{"compound": "polar orthorhombic (Pca21) HfO2 with Ca on 3.12% of the cation sites and compensating vacancies on 1.56% of the O sites", "system": "clamped to the polar phase's (111) plane at -1% biaxial strain, in its own lowest orientation, one quasi-random Hf31CaO63 cell", "method": "r²SCAN+rVV10", "mean Bader charge on Ca atoms [e]": 1.57, "mean Bader charge on Hf atoms [e]": 2.73, "mean Bader charge on O atoms [e]": -1.37}